First-principles data

Crystal; System; Theory; Remark; Result
CHNH2* -> CNH2* + H* on γ-TiAl(110) with Al termination; -; RPBE//rev-vdW-DF2; -; transition-state energy relative to the adsorbed reactant 0.37 eV
*MoO2I2 → *MoOI2 + *O over Mo(321); -; RPBE//rev-vdW-DF2; "it probably has a faster way to split; further bonds break past the saddle"; "transition-state energy relative to the adsorbed reactant 0.09 eV; energy of the activated complex relative to the reactant in the gas phase -4.72 eV"
reaction Ru(CH3C(O)CC(CH3)O)(acac)* → Ru(acac)* + CH3C(O)CC(CH3)O* on Ru/Si-terminated CsCl-type RuSi(110); acac: acetylacetonate; rev-vdW-DF2; "this method missed its lab check; the saddle has no imaginary mode on a rigid slab"; transition-state energy relative to the adsorbed reactant 1.06 eV
dissociation step *CF3C(O)2CHC(CF3)O → *CHC(CF3)O + *CF3C(O)O on the (111) facet of Ir; -; rev-vdW-DF2; this method missed its lab check; transition-state energy relative to the adsorbed reactant 0.16 eV
splitting of adsorbed N2 into 2 adsorbed nitrogen atoms on the ruthenium (0001) surface carrying 9.8 NH species per square nanometer; A = 1.02 nm²; r²SCAN+rVV10//rev-vdW-DF2; "the same calculation in rev-vdW-DF2 missed its lab check on clean surfaces' barriers; the layer rearranges into a higher form than its reference, and a lower one may exist; the barrier may be too high, as the path starts above the reactants' lowest state"; transition-state energy relative to the adsorbed reactant 2.55 eV
the reaction CHCHCHCHC* → CHCHCH* + CHC* on Si-terminated PtSi(011) (axes b < a < c); -; r²SCAN+rVV10//rev-vdW-DF2; "the same calculation in rev-vdW-DF2 missed its lab check; the surface itself rearranges"; transition-state energy relative to the adsorbed reactant 1.71 eV
CH4(ads) → CH3(ads) + H(ads) on Al3Sc(111) with mixed Al/Sc termination; -; RPBE//rev-vdW-DF2; -; "transition-state energy relative to the adsorbed reactant 1.56 eV; energy of the activated complex relative to the reactant in the gas phase 1.65 eV"
*SiH2Cl → *SiHCl + *H over Rh(211); -; RPBE//rev-vdW-DF2; a bond is so stretched that an adsorbate may be little more than its pieces; transition-state energy relative to the adsorbed reactant 0.01 eV
the reaction AlH(CH3)2* → AlH(CH3)* + CH3* on Al-terminated θ-CuAl2(001) precovered with 21.9 Cu per nm²; 1.46 nm² cell; optB88-vdW//rev-vdW-DF2; "the same calculation in rev-vdW-DF2 missed its lab check on clean surfaces' barriers; the surface itself rearranges; the layer rearranges into a lower form than its reference; it may split as it lands; the layer has a lower arrangement that the search missed; counts from the reactant's rearranged layer; the top may be too high, as its layer is in a higher form than the reactant's; the layer is metastable; the top lies below the separated reactants or products"; transition-state energy relative to the adsorbed reactant 0.74 eV
the reaction Co(acac)3* → Co(CH3C(O)CHC(CH2)O)(acac)2* + H* on Si-terminated CoSi2(111); acac: acetylacetonate; optB88-vdW//rev-vdW-DF2; the same calculation in rev-vdW-DF2 missed its lab check; "transition-state energy relative to the adsorbed reactant 1.05 eV; energy of the activated complex relative to the reactant in the gas phase -0.03 eV"
the reaction MoO(NH3)Cl2* → MoO(HCl)(NH2)Cl* on Mo/N-terminated β-Mo2N(001); -; r²SCAN+rVV10//rev-vdW-DF2; "the same calculation in rev-vdW-DF2 missed its lab check; may include the slab's own magnetism; only an estimate, as no saddle converged"; transition-state energy relative to the adsorbed reactant 2.03 eV
dissociation of adsorbed SiCl3F into adsorbed SiCl3 and an adsorbed F atom on Si-terminated MnP-type RhSi(011) (axes b < a < c); -; r²SCAN+rVV10//rev-vdW-DF2; "the same calculation in rev-vdW-DF2 missed its lab check; further bonds break past the saddle"; "transition-state energy relative to the adsorbed reactant 0.93 eV; energy of the activated complex relative to the reactant in the gas phase 0.45 eV"